At the PET-OMat-S (machine-learned potential) level, Zr₈Ni₃Ge (P422, tetragonal) shows a lowest optical phonon at the zone centre (negative if imaginary) of 85.10 cm⁻¹.

According to PBEsol, CsBaSb (P4/nmm, tetragonal) has a mean electron effective mass of 0.26 electron masses.

According to MACE-MPA-0 (machine-learned potential), SrAlGaB2O7 (R3) (remark: doubtful: the cell and its end members may not have kept one structure) has an energy of mixing from SrGa2B2O7 and SrAl2B2O7 in the R32 structure of -2.665 meV/atom.

At the HSE06 level, β-tungsten trioxide (Pbcn, orthorhombic) (uniaxial [100] strain of +0.5%) (remark: without LO-TO splitting) shows a highest zone-center phonon frequency of 1114 cm⁻¹.